Calculated properties

DFT-r2SCAN predicts that ZrPt6Cd (P4/mmm, no. 123) has a NN Pt–Pt separation of 2.81 Å, a NN Zr–Pt separation of 2.81 Å and a NN Pt–Cd separation of 2.85 Å.
DFT-r2SCAN gives Sc2HfAl3 (Imma, no. 74) a NN Hf–Al separation of 2.95 Å and a NN Sc–Al separation of 2.98 Å.
DFT-r2SCAN gives Sc6RuGa5 (Cmmm) a NN Sc–Ga separation of 2.80 Å and a NN Sc–Ru separation of 2.82 Å.
r2SCAN+rVV10 predicts that Ba2CaAg2S4 (C2/m, no. 12) has a NN Ag–S separation of 2.53 Å, a NN Ca–S separation of 2.85 Å and a NN Ba–S separation of 3.17 Å.
r2SCAN+rVV10 predicts that KCuSe (Cmcm) has a NN Cu–Se separation of 2.27 Å and a NN K–Se separation of 3.28 Å.
DFT-r2SCAN gives Hf4MnCuP2 (Pm, no. 6) a NN Cu–P separation of 2.32 Å, a NN Mn–P separation of 2.35 Å and a NN Hf–P separation of 2.67 Å.
DFT-r2SCAN predicts that La2AuAl (P2_1/m, no. 11) has a NN Au–Al separation of 2.57 Å, a NN La–Au separation of 2.98 Å and a NN La–Al separation of 3.16 Å.
r2SCAN+rVV10 predicts that K3WO(SH)S3 (Pmn2_1, no. 31) has a NN H–S separation of 1.35 Å, a NN W–O separation of 1.75 Å, a NN W–S separation of 2.21 Å and a NN K–O separation of 2.69 Å.
r2SCAN+rVV10 gives AuNb4P2S20 (C2/c) a NN P–S separation of 2.02 Å, a NN S–S separation of 2.03 Å, a NN Au–S separation of 2.31 Å and a NN Nb–S separation of 2.47 Å.
DFT-r2SCAN predicts that Zr4CuZn (I422) has a NN Cu–Zn separation of 2.43 Å and a NN Zr–Cu separation of 2.89 Å.
r2SCAN+rVV10 gives C12H11NO2S (P-1) a NN C–H separation of 1.08 Å, a NN C–N separation of 1.16 Å, a NN C–C separation of 1.22 Å, a NN C–O separation of 1.34 Å and a NN C–S separation of 1.66 Å.
r2SCAN+rVV10 gives CuClF10 (P21/c) a NN Cl–F separation of 1.60 Å and a NN Cu–F separation of 1.74 Å.
r2SCAN+rVV10 gives C10H14AgNO6S (P2_1, no. 4) a NN O–H separation of 0.97 Å, a NN N–H separation of 1.01 Å, a NN C–H separation of 1.08 Å, a NN C–C separation of 1.37 Å, a NN C–N separation of 1.38 Å and a NN O–S separation of 1.45 Å.
DFT-r2SCAN predicts that Sr2Pd6SiB (R-3m) has a NN Pd–B separation of 2.12 Å, a NN Pd–Si separation of 2.48 Å and a NN Sr–Pd separation of 3.10 Å.
DFT-r2SCAN gives SrRhCu (Imma, no. 74) a NN Cu–Cu separation of 2.64 Å, a NN Rh–Cu separation of 2.69 Å and a NN Sr–Rh separation of 3.13 Å.
DFT-r2SCAN gives YPd7Au4 (P-1, no. 2) a NN Pd–Au separation of 2.80 Å and a NN Y–Pd separation of 2.83 Å.
DFT-r2SCAN predicts that Sc2Ir5AlB2 (P4/mbm) has a NN Ir–B separation of 2.18 Å, a NN Ir–Al separation of 2.61 Å and a NN Sc–B separation of 2.64 Å.
DFT-r2SCAN predicts that Np(SeO3)2 (P2_1/c, no. 14) has a NN Se–O separation of 1.68 Å and a NN Np–O separation of 2.24 Å.
DFT-r2SCAN gives Y6Rh5Ag (Immm, no. 71) a NN Y–Rh separation of 2.94 Å and a NN Y–Ag separation of 3.02 Å.
DFT-r2SCAN predicts that LiSc2SbO6 (R3, no. 146) has a NN Sb–O separation of 1.97 Å, a NN Li–O separation of 2.03 Å and a NN Sc–O separation of 2.05 Å.
DFT-r2SCAN gives BaSr4O5 (C2/m) a NN Sr–O separation of 2.52 Å and a NN Ba–O separation of 2.69 Å.
DFT-r2SCAN gives LaPtZn2Si (Imm2, no. 44) a NN Pt–Si separation of 2.44 Å, a NN Zn–Si separation of 2.47 Å and a NN La–Pt separation of 3.24 Å.
DFT-r2SCAN gives Y5Si4 (P2_1/c, no. 14) a NN Si–Si separation of 2.45 Å and a NN Y–Si separation of 2.84 Å.
DFT-r2SCAN gives V2Mn3Al (Cmmm) a NN V–Mn separation of 2.57 Å and a NN Mn–Al separation of 2.61 Å.